We ran LDA on r²SCAN+rVV10 geometries on a short-circuited Mo(110)/Hf0.5Zr0.5O2(001)/Mo(110) capacitor with a polar Pca2_1 film (thickness 8 cation layers, ordered alloy, bcc-Mo strained to the film's in-plane lattice, single domain, abrupt interfaces, cubic fluorite as the polarization reference, top interface enriched by 1/6 O per outermost cation, polarization pointing down) (remark: not checked against measurements) and found that its electric field across the film thickness (negative when opposing the polarisation) is 0.4 MV/cm. When a short-circuited Al(001)/PbTiO3(001)/Al(001) capacitor with a tetragonal P4mm film (17 cation planes thick, ending in PbO, fcc Al strained to fit the film, abrupt single-domain model) is calculated with RPBE on r²SCAN+rVV10 geometries (remark: not checked against measurements; sensitive to the k-mesh; a band edge is near the Fermi level in r2SCAN+rVV10, so carriers may spill into the film), the electric field across the film thickness (negative when opposing the polarisation) is -1.2 MV/cm.